DFT results

Formula; Space group; Case; Functional; Remark; Result
rutile TiO2 supercell (8 formula units) containing 2 interstitial H plus 1 Zn substituting for Ti; -; lowest in energy of the arrangements tried, relaxed to σij = 0, Cm space group, indexed on the ideal rutile cell with a ≤ b; PBEsol on r²SCAN+rVV10 geometries; not checked against measurements; "⟨Z*aa⟩ of Ti 5.46 e; average Z*bb(Ti) 5.65 e; site-averaged BEC of Ti along c 6.85 e; ⟨Z*aa⟩ of Zn 2.70 e; average Z*bb(Zn) 2.57 e; site-averaged BEC of Zn along c 2.81 e"
GaP (gallium phosphide); -; substitutional vanadium impurity at the Ga site, charge state 0, 2 unpaired spins; HSE06 (partly with r²SCAN force constants) + T-matrix and Boltzmann transport; "the same calculation in r2SCAN missed its lab check; leaves out scattering by the defect's spin or reorientation; from a small supercell, whose images affect the defect strongly"; "defect density threshold for 10% suppression of κph at T = 300 K 1.4e+19 per cm³; defect density threshold for 50% suppression of κph at T = 300 K 1.9e+20 per cm³"
freestanding (0001)-oriented α-Ga2O3 (corundum structure, R-3c) film 6 cation layers thick; -; indexed in a 5.0 × 5.0 × 13.4 Å basis, double-sided HF adsorption, 1 per side per 22 Å² cell; r²SCAN+rVV10; not checked against measurements; "average cation–F bond length for surface F coordinated to 1 cation 1.75 Å; average partial charge (Bader) on surface F attached to 1 cation -0.72 e; mean d(M–O_3c) at the surface 1.89 Å; mean Bader charge qB of μ_3-O at the surface -1.29 e; avg. M–OH bond length (surface OH, bound to 3 cations) 2.04 Å; mean Bader charge qB of surface OH species shared by 3 metal centres -0.64 e"
4H-silicon carbide; P6_3mc; Ag_{Si} defect, Si_h site, net magnetic moment 1 μB at q = -2 and 0 μB at q = -3, not the lowest-energy form but a metastable one at q = -3; DFT-r2SCAN; this method missed its lab check; "transition level ε(3-/2-) measured from the VBM 2.22 eV; transition level ε(3-/2-) measured down from the CBM 0.38 eV"
metal-ferroelectric-metal stack of (001)-oriented P4mm BaTiO3 and Ag(001) electrodes at zero bias; -; 17 cation planes thick, ending in BaO, fcc Ag strained to fit the film, abrupt single-domain model, planes counted from the interface that the polarization points away from; r²SCAN+rVV10; not checked against measurements; "polar cation–anion off-centring along the film normal in cation layer 1 0.17 Å; polar cation–anion off-centring along the film normal in cation layer 2 0.05 Å; polar cation–anion off-centring along the film normal in cation layer 3 0.10 Å; polar cation–anion off-centring along the film normal in cation layer 4 0.09 Å; polar cation–anion off-centring along the film normal in cation layer 5 0.08 Å; polar cation–anion off-centring along the film normal in cation layer 6 0.09 Å"
AgCuO2; C2/m; r2SCAN-optimized geometry with lattice parameters b < c < a; r²SCAN + Boltzmann transport with a constant mean free path; "this method missed its lab check; its Fermi surface is small, so slight doping could change this greatly; it has a gap, or nearly one, in some functional, so may be no metal; the lattice has imaginary phonons at 295 K in one or more functionals; the bands' parts of the mean Hall coefficient nearly cancel, so unequal scattering could change even its sign; so anisotropic that a polycrystal's value can lie far from the mean"; direction-averaged ordinary low-field Hall coefficient RH at 295 K (negative for electrons) -21.7 ×10⁻¹⁰ m³/C
reaction Pt(acac)* → Pt* + acac* on Pt(111); -; acac: acetylacetonate; harmonic transition-state theory on RPBE//rev-vdW-DF2; -; "200 °C forward rate constant, log10(k/s⁻¹) -3.0; 300 °C forward rate constant, log10(k/s⁻¹) -0.4; 400 °C forward rate constant, log10(k/s⁻¹) 1.5; base-10 logarithm of the per-site reverse rate constant in s⁻¹ at 300 °C and unit coverages 13.1"
Al7BN8; Cm; Hf_{Al} defect, ordered alloy, Wyckoff position 4b coordinated by 4 N atoms at 1.90 Å on average, using elemental reservoirs; rev-vdW-DF2 with HSE06 band edges; "a lower state may be missing; not checked against measurements"; "defect formation energy with EF halfway between the VBM and CBM 0.71 eV; q minimizing the formation energy E_f(q) at EF = Eg/2 above the VBM 1 e"
pristine copper (111) surface; -; one impact of a neutral 75 eV Ar atom, θi = 0° from the normal, aim point 0.1 Å off the topmost Cu, impact parameter b = 0.10 Å (top Cu) and 1.36 Å (Cu, 2.1 Å deep), T_slab = 0 K, depth = 0 at the topmost host atom, positive downward; r²SCAN molecular dynamics; "the pseudopotentials make the closest collision's repulsion too high; one trajectory, not a mean"; "change in potential energy ΔU at t = 24.4 fs 9.21 eV; change in potential energy ΔU at t = 35.3 fs 16.74 eV; change in potential energy ΔU at t = 46.5 fs 21.78 eV; change in potential energy ΔU at t = 58.3 fs 23.92 eV; change in potential energy ΔU at t = 69 fs 28.69 eV; change in potential energy ΔU at t = 80 fs 31.67 eV"
amorphous Al2O3 with 7.2 OH per 100 Å² of surface; -; reaction O-H* + HfCl4 → O-HfCl3* + HCl, 1.11 nm² periodic slab, gas held at 10 Pa; transition-state theory on optB88-vdW//r²SCAN+rVV10; "r2SCAN+rVV10 missed its lab check on sticking probabilities; one patch of a glass that a learned potential made; other bonds change too; the saddle may be that of another motion; the slab has a lower form"; "log kb (base 10, backward reaction, s⁻¹) at 250 °C 12.7; log10 of the fraction of impinging molecules that react at 250 °C 0.0"
the gas-phase dissociation Hf(GeH3)Cl3⁻ → HfCl3⁻ + GeH3; -; -; ωB97M-V//ωB97X-D3(BJ); not checked against measurements; fragmentation energy at 0 K 2.70 eV
CH3(ads) on Rh(111); -; supercell area of 1.01 nm²; rev-vdW-DF2; -; "average adsorption energy per adsorbate at a coverage of 1.0 nm⁻² (negative if bound) -2.13 eV; average adsorption energy per adsorbate at a coverage of 3.0 nm⁻² (negative if bound) -2.09 eV; average adsorption energy per adsorbate at a coverage of 6.0 nm⁻² (negative if bound) -2.05 eV; average adsorption energy per adsorbate at a coverage of 7.0 nm⁻² (negative if bound) -2.04 eV; average adsorption energy per adsorbate at a coverage of 7.9 nm⁻² (negative if bound) -2.02 eV; average adsorption energy per adsorbate at a coverage of 8.9 nm⁻² (negative if bound) -1.93 eV"
HF* → F* + H* on O-precovered Ru(0001) (9.8 O/nm²); -; supercell area of 1.02 nm²; harmonic transition-state theory on RPBE//rev-vdW-DF2; -; "200 °C forward rate constant, log10(k/s⁻¹) 3.2; 300 °C forward rate constant, log10(k/s⁻¹) 4.9; 400 °C forward rate constant, log10(k/s⁻¹) 6.1; base-10 logarithm of the per-site reverse rate constant in s⁻¹ at 300 °C and unit coverages 6.9; log10 of the reactive uptake coefficient at 300 °C, excluding site blocking by the layer -10.8"
bare W(110) vs. a-SiO2 (4.1 OH/nm²); -; "initial uptake of HfCl4 after the inhibitor CF3COOH (100 Pa; a full layer wherever it stays), P_prec = 10 Pa"; transition-state theory on rev-vdW-DF2//r²SCAN+rVV10 (no better than guessing on published processes); "this method missed its lab check on sticking probabilities; first steps on ideal surfaces, not a film's selectivity; one patch of a glass that a learned potential made; the limits are for a further step that takes 1 s or no time; the slab has a lower form; this approach missed its lab check on selectivity; uptake on W(110) is rough"; "lower bound on log10(r_uptake on W(110) / r_uptake on SiO2) at 150 °C -3.0; lower bound on log10(r_uptake on W(110) / r_uptake on SiO2) at 250 °C -5.5; lower bound on log10(r_uptake on W(110) / r_uptake on SiO2) at 350 °C -6.8; upper limit of the common logarithm of the uptake rate on W(110) divided by that on SiO2, 150 °C 0.1; upper limit of the common logarithm of the uptake rate on W(110) divided by that on SiO2, 250 °C 0.4; upper limit of the common logarithm of the uptake rate on W(110) divided by that on SiO2, 350 °C 1.0"
rearranged form of fluorinated rutile TiO2(110), with terminal F and bridging F, after replacing 5.2 O per nm² by 2 F each; -; 1.15 nm² supercell; HSE06//r²SCAN+rVV10; "a rebuilt layer, which a real surface needn't reach; sensitive to the slab's thickness"; "valence band edge of the top half of the slab, referenced to the vacuum level -10.47 eV; E_LUMO − E_vac for the upper half of the slab -5.91 eV"
cubic yttrium oxide; Ia-3; Ta_{i} defect, each chemical potential set to the energy per atom of the pure element; DFT-HSE06; "a lower state may be missing; a hybrid suits this metal reservoir poorly; not checked against measurements"; "formation energy (charge +4, Fermi level at VBM) -8.53 eV; formation energy (charge +3, Fermi level at VBM) -5.56 eV; formation energy (charge +2, Fermi level at VBM) -2.33 eV; formation energy (charge +1, Fermi level at VBM) 1.96 eV; formation energy (charge 0, Fermi level at VBM) 6.59 eV; formation energy (charge -1, Fermi level at VBM) 11.68 eV"